First-principles data

* Pd2In2AuSb (space group R-3m, no. 166): DFT-LDA average DOS within approximately ±0.2 eV of the Fermi level 0.484 states/eV per atom
* Mg3YCa2 (space group P4/mmm, no. 123): r2SCAN meta-GGA average DOS within approximately ±0.2 eV of the Fermi level 0.953 states/eV per atom, polarization-averaged intraband plasma energy 4.195 eV, ħω_p,ab 4.299 eV, ⟨ρλ⟩ (orientational average) 13.80 10⁻¹⁶ Ω m², resistivity–mean free path product in the basal plane 13.39 10⁻¹⁶ Ω m², out-of-plane (c-axis) ρλ product 14.70 10⁻¹⁶ Ω m²